First-principles data

We ran RPBE//rev-vdW-DF2 on decomposition of adsorbed Zn(C2H5)2 to adsorbed Zn(C2H5) and adsorbed C2H5 on Mo(110) with 14.3 preadsorbed Zn atoms per nm² (1.12 nm² cell) and found that its apparent activation barrier, referenced to the gas-phase reactant is 0.51 eV and its ΔΔE_TS (covered − clean, each vs. gas phase) is 1.03 eV.

When the reaction SiH3Cl* → SiH3* + Cl* on Si-terminated C54-TiSi2(111) precovered with 10.3 Cl per nm² (1.36 nm² cell) is calculated with r2SCAN+rVV10//rev-vdW-DF2 (remark: the same calculation in rev-vdW-DF2 missed its lab check on clean surfaces' barriers; the layer has a lower arrangement that the search missed; the barrier may be too high, as the path starts above the reactants' lowest state; the surface itself rearranges; counts from the reactant's rearranged layer; the top may be too high, as its layer is in a higher form than the reactant's; may include a further rebuilding of the surface), the apparent activation barrier, referenced to the gas-phase reactant is 2.10 eV.

We ran optB88-vdW//rev-vdW-DF2 on the decomposition of surface-bound IrF6 to surface-bound IrF5 and F on Ir(111) with 7.8 coadsorbed Si atoms per nm² (1.03 nm² cell) (remark: the same calculation in rev-vdW-DF2 missed its lab check on clean surfaces' barriers; the surface itself rearranges; further bonds break past the saddle; the top lies below the separated reactants or products) and found that its apparent activation barrier, referenced to the gas-phase reactant is -4.72 eV.

When the reaction cyclo[CH(CH2CH3)CH2CH2CH2CH2]* → cyclo[C(CH2CH3)CH2CH2CH2CH2]* + H* on Ru(0001) is calculated with RPBE//rev-vdW-DF2, the apparent activation barrier, referenced to the gas-phase reactant is 1.83 eV.

We ran RPBE//rev-vdW-DF2 on the reaction Mo((CH3)3CN)2(N(CH3)2)2* → Mo(CH3C(CH2)(CH3)N)((CH3)3CN)(N(CH3)2)2* + H* on Si-terminated hexagonal MoSi2(10-11) (remark: a lower path, on which other bonds change too, may exist) and found that its apparent activation barrier, referenced to the gas-phase reactant is 3.05 eV.

When HCN(ads) → CH(ads) + N(ads) on Rh(111) at a CN precoverage of 2.0 nm⁻² (1.01 nm² cell) is calculated with r2SCAN+rVV10//rev-vdW-DF2 (remark: the same calculation in rev-vdW-DF2 missed its lab check on clean surfaces' barriers; any barrier to entering the layer is left out; the slab's lower magnetic state isn't used), the apparent activation barrier, referenced to the gas-phase reactant is -0.83 eV.